trigonal Mo2Si (P-31m, #162) was studied in TPSS, where its calculated band gap E_g equals 0.00 eV.